Task: estimate the G0W0@ωB97X-D3(BJ)//ωB97X-D3(BJ) result for gaseous IrCp(CO)(thf) (name: carbonyl(cyclopentadienyl)(tetrahydrofuran)iridium) (remark: not checked against measurements).
Answer: binding energy of occupied level 7, counted from the highest, with levels of like energy grouped 11.4 eV, binding energy of occupied level 8, counted from the highest, with levels of like energy grouped 12.6 eV, binding energy of occupied level 9, counted from the highest, with levels of like energy grouped 12.9 eV, binding energy of occupied level 10, counted from the highest, with levels of like energy grouped 13.1 eV, binding energy of occupied level 11, counted from the highest, with levels of like energy grouped 13.4 eV and binding energy of occupied level 12, counted from the highest, with levels of like energy grouped 13.8 eV

Q: What does r²SCAN+rVV10 on rev-vdW-DF2 geometries give for an ordered monolayer of the phosphonic acid C7H9O3P (R-PO(OH)2 → RPO3H* + H*, R = benzyl, H* on a surface anion) on bare monoclinic ZrO2(-111) (2.25 molecules per nm², 1 per cell) (remark: this kind of calculation missed its lab check; such changes were mostly too negative; protons moved, so the layer isn't quite the equation's product)?
A: The Φ_coated − Φ_uncoated (step in E_vac at zero band bending) is -0.61 eV.

Task: estimate the DD-PBE0 on HSE06 geometries result for C substituting for O neighboring H in an interstitial position in bixbyite diindium trioxide (charge 0, spin 1/2, about C1 symmetry, nucleus: O with 4 In at 2.18 to 2.25 Å and 1 H at 2.19 Å, 2.83 Å from the atom with the most spin) (remark: this charge is never the stable one).
Answer: isotropic hyperfine interaction with the oxygen-17 nucleus -14.5 MHz, anisotropic part b of the ¹⁷O hyperfine interaction (A∥ = a_iso + 2b) -5.94 MHz, ¹⁷O quadrupole coupling constant 1.38 MHz and N↑ − N↓ in the atom's Voronoi cell 0.033 electrons

Task: estimate the DD-r²SCAN result for a Ti vacancy in tetragonal strontium titanium trioxide (I4/mcm) (total spin moment of 0 μB in the 0 charge state and 1 μB in the -1 charge state, with a metastable structure in the 0 charge state) (remark: a lower electronic state was found; one charge is never the lowest (negative U); one charge would lose its carrier to a band; depends on the cell's size; may include a distortion of the host itself; such values missed their lab check).
Answer: vertical emission energy for recombination of a conduction band electron with the defect in charge state 0 2.65 eV and vertical photoionisation energy for hole release from charge state 0 1.10 eV